DFT results

- second intermediate in the aqueous cleavage of the Si-C bond of SiF3-CH2F (a cluster model of a low-k film, as made or after a plasma) by acid hydrolysis with H3O⁺, 3 further explicit waters, etchant at 1 mol/L, associative path; at this point: adduct: ωB97M-V/SMD//B3LYP-D4 Wiberg bond order (WBO) of the silicon–carbon bond to the leaving group 0.74, partial charge on the central Si from IAO population analysis 1.92 e, IAO partial charge of the leaving carbon atom -0.39 e, WBI of the newly formed Si–O bond 0.65
- Au on Cu's site in amorphous Cu50Zr50, mean over sites: r2SCAN (remark: this method missed its lab check; a learned potential made the glass; some hops end in hardly any well; sites were chosen for an easy hop of the host's atom) excess activation energy of vacancy-mediated hopping over Cu's own (hop barrier difference less vacancy binding) -0.21 eV
- (SH + H)/Ge(100)-(2×1) with one pair on every dimer and all pairs oriented alike along the row, band of the antisymmetric deformation of CH3 bonded to N (12 modes per cell) at the reacting site after the step S-H* + Hf(NMe2)4 → S-Hf(NMe2)3* + HNMe2, cell covering 1.3 square nanometres: rev-vdW-DF2 (remark: not checked against measurements; the product may have lower forms) I_IR per cell (E ⊥ surface) 18 km/mol
- amorphous In-Zn oxide (In:Zn = 1:3), Zn atom (bonded to 4 O; 2.93 Å from the defect) at an O vacancy holding one H (charge -1; as H on metal; the missing O was bonded to 3 In and 1 Zn; nearest metals In at 1.6 Å, In at 2.0 Å, Zn at 2.3 Å, In at 2.7 Å and In at 3.6 Å): HSE06 on r²SCAN geometries (remark: such values missed their lab check; a learned potential made the glass; it may ionize in a larger cell; metals trap two of the electrons, and in HSE06 such forms are almost never as stable as charge +1) ⁶⁷Zn quadrupolar coupling constant C_Q -23.7 MHz
- α-cristobalite SiO2(101) with 4.9 single silanols per nm², band of the Si-O stretch of O bonded to Hf and Si (mixed with the Hf-O stretch of O bonded to Hf and Si; one mode per cell) at the reacting site before the step O-HfBr3* + H2O → O-HfBr2(OH)* + HBr (earlier: HfBr4 binds at O-H and loses Br as HBr), 1.6 nm² cell: r²SCAN+rVV10 average length of the bonds undergoing the stretching vibration 1.621 Å, Cartesian IFC between the bonded atoms in the bond direction 22.9 eV/Å², contribution of the assigned motion to the band 53 %
- surface reaction IrCl(CO)3_ads → Ir(CO)3_ads + Cl_ads on Ir(111) with 7.8 × 10¹⁴ cm⁻² of preadsorbed Si, 1.03 nm² of surface per periodic cell: r²SCAN+rVV10//rev-vdW-DF2 (remark: the same calculation in rev-vdW-DF2 missed its lab check on clean surfaces' barriers; a bond is so stretched that an adsorbate may be little more than its pieces; it may split as it lands; the surface itself rearranges) E_TS − E_IS, with the adsorbed reactant as initial state 0.06 eV
- SnSSe(Se-Sn-S)/ZrSe2 in AbC CbA stacking, SnSSe on top and its atoms listed from the bottom, atomic planes listed from the bottom, A/B/C for anions, layers strained to share one in-plane unit cell: LDA (remark: not checked against measurements; rough, as the gap is nearly or fully closed) E_tot − E_tot(AbC AcB stacking) 85.79 meV per unit cell, van der Waals gap (distance between facing atomic planes) 3.504 Å, out-of-plane potential difference (top minus bottom, in vacuum) -164.2 mV
- wurtzite AlN (space group P6_3mc, no. 186), scandium-silicon pair (ScAl–SiAl), energetically preferred configuration in each charge state: DD-r²SCAN (remark: not checked against measurements) lowest principal elastic dipole moment at charge +1 and E_F = E_v (positive sign: defect expands the lattice) 1.9 eV, intermediate principal value of the elastic dipole tensor (positive = expansive) for charge state +1, Fermi level at the VBM 4.5 eV, maximum principal elastic dipole, charge +1, E_F − E_VBM = 0 (positive for expansion) 7.5 eV
- amorphous In-Zn oxide (In:Zn = 5:1), In atom (neighbours O at 2.13, 2.15, 2.15 and 2.19 Å; H at 2.01 Å; nearest metal Zn at 3.01 Å; 1.67 Å from the defect) at an O vacancy holding one H (charge -1; as H on metal; the missing O was bonded to 3 In; nearest metals In at 1.7 Å, In at 2.0 Å, In at 2.3 Å, In at 2.9 Å and Zn at 3.4 Å): r2SCAN (remark: such values missed their lab check, which had only other elements; a learned potential made the glass; the structure isn't a minimum in HSE06; it may ionize in a larger cell; metals trap two of the electrons, and in HSE06 such forms are almost never as stable as charge +1) ¹¹⁵In NMR quadrupolar coupling parameter C_Q 327 MHz, asymmetry η_Q of the quadrupole coupling tensor 0.27
- Si3H8* dissociation to SiH3SiH2SiH2* + H* on the Ti5Si3(0001) surface exposing both Si and Ti: harmonic transition-state theory on optB88-vdW//rev-vdW-DF2 (remark: the same calculation in rev-vdW-DF2 missed its lab check on barriers; the program warned about an electronic state; an adsorbate has partly split; it probably has a faster way to split) common logarithm of the rate constant of the back reaction in s⁻¹ per site, at 300 °C and unit coverages -3.4
- amorphous-phase SnO2, reaction Sn-O + H2O → Sn-OH + H-O of one molecule with one Sn-O bond, average of 3 typical bonds: PBE0-D3(BJ) on r²SCAN+rVV10 geometries (remark: barely checked against measurements; a learned potential made the glass; probably about 0.2 eV too low, to judge by coupled cluster on molecules; the search is unsure in glasses with a metal; many such bonds gave no path; at some sites the attacked bond doesn't fully break; at some sites it includes a lasting rearrangement of the glass) barrier height ΔE‡ relative to the infinitely separated molecule and glass 1.94 eV
- freestanding (111)-oriented cubic fluorite CeO2 (Fm-3m) film 6 cation layers thick, 1×2 cell, bare, 1 Zr_Ce per 102 Å² cell, dopants in the second cation layer: r²SCAN+rVV10 (remark: this method missed its lab check) segregation energy from the film's middle (negative if favorable) -0.031 eV per Zr
- copper (111) (clean starting surface, added hydrogen coverage 6.1 nm⁻²), recoil ejection of Cu from the surface, kick along the outward normal to the Cu atom, which has 9 Cu-Cu and 2 Cu-H bonds to the surface and lies 0.94 Å below the highest atom, 0.66 nm² cell at 0 K, one trajectory after a recoil of 5.279 eV, the departing fragment being the kicked atoms with any ligands that hung on them, less any that have broken away: r²SCAN molecular dynamics inward force on the departing fragment at 13.99 fs 0.60 eV/Å, inward force on the departing fragment at 27.19 fs 1.17 eV/Å, inward force on the departing fragment at 40.39 fs 1.75 eV/Å, inward force on the departing fragment at 55.79 fs 1.89 eV/Å, inward force on the departing fragment at 73.39 fs 2.15 eV/Å, inward force on the departing fragment at 99.79 fs 1.93 eV/Å
- oxygen vacancy in amorphous mixed In–Si oxide, metal ratio In:Si = 5:1, site-averaged (8 sites), O site coordinated by 2 In + 1 Si: HSE06 (remark: a learned potential made the glass; not checked against measurements) E_m,min for one vacancy hop, q = +2 0.97 eV
- exchange reaction CoCl2(g) + Si2H6(g) → CoHCl(g) + SiH3SiH2Cl(g): transition-state theory with Eckart tunneling on PW6B95-D3(BJ)//ωB97X-D3(BJ) (remark: not checked against measurements) log10 of the high-pressure-limit rate constant (cm³ molecule⁻¹ s⁻¹) at 100 °C -19.5, log10 of the high-pressure-limit rate constant (cm³ molecule⁻¹ s⁻¹) at 200 °C -18.2, log10 of the high-pressure-limit rate constant (cm³ molecule⁻¹ s⁻¹) at 300 °C -17.4, log10 of the high-pressure-limit rate constant (cm³ molecule⁻¹ s⁻¹) at 400 °C -16.7
- fourth TS on the aqueous pathway for H3PO4-induced Si–N bond cleavage in the SiF3–N(SiH3)2 cluster representing silicon nitride, 2 further explicit waters, etchant at 1 mol/L, associative path; at this point: Si-O forms: B3LYP-D4/C-PCM Si(central)–N(leaving) bond length 1.915 Å, imaginary frequency magnitude 65 cm⁻¹, forming Si–O bond distance 2.738 Å, angle of the bond being formed to the leaving-group bond 69 degrees